r2SCAN+rVV10 shifted to the HSE06 gap run on C₇H₁₇Cl₃NOTa [#2] finished: RI at 589 nm (12° from the c axis) = 1.69, refractive index at 589 nm for light polarized at 6° to a = 1.76, refractive index at 589 nm for light polarized at 18° to b = 1.78
DFT (r2SCAN) run on Hf₆MnZn₅ [#71] (remark: metallic, and in good metals electrons carry most of the heat) finished: B/G ratio = 2.16, longitudinal wave speed cL = 4.30 km s⁻¹, transverse sound velocity = 2.30 km s⁻¹, mean acoustic wave velocity = 2.57 km s⁻¹, Debye temperature θD = 296 K, minimum lattice thermal conductivity = 0.74 W/mK
r2SCAN+rVV10 run on K₂Yb₂BiAs [#99] finished: electron effective mass = 0.74 mₑ
DFT (r2SCAN) run on ScAg₈Al₄ [#139] finished: G = 38.1 GPa, Young's modulus E = 102 GPa, Poisson's ratio ν = 0.33, D_calc = 7.54 g/cc, bulk modulus = 102 GPa, universal elastic anisotropy index = 0.72